First-principles data

single substitutional Ta impurity in the surface plane of W(110) | r2SCAN+rVV10 on rescaled rev-vdW-DF2 geometries (remark: the same calculation in rev-vdW-DF2 missed its lab check on pure metals) | substitution energy (Ta taken from solid Ta, W returned to solid W): -0.72 eV | segregation energy (from the like site 4.4 Å deep, negative if this site is favored): -0.19 eV
one Ga atom filling a single Al vacancy 2.2 Å beneath the Al/Rh-terminated (110) facet of RhAl | rev-vdW-DF2 (remark: this method missed its lab check on pure metals) | substitution energy (Ga taken from gaseous GaH3 minus 3/2 H2, Al returned to solid Al): -0.68 eV | segregation energy (from the like site 4.3 Å deep, negative if this site is favored): -0.04 eV
Br in place of one Co atom 3.8 Å below the Si-terminated CoSi2(111) surface | BEEF-vdW on rescaled rev-vdW-DF2 geometries (remark: the same calculation in rev-vdW-DF2 missed its lab check on pure metals; the thin clean slab is slightly more stable with its upper planes slid) | substitution energy (Br taken from gaseous HBr minus ½ H2, Co returned to ferromagnetic solid Co): 4.29 eV
Ti in place of one Co atom 4.3 Å below the Co/Si-terminated CoSi(100) surface | rev-vdW-DF2 (remark: this method missed its lab check on pure metals; the clean slab may be magnetic) | substitution energy (Ti taken from solid Ti, Co returned to ferromagnetic solid Co): 1.40 eV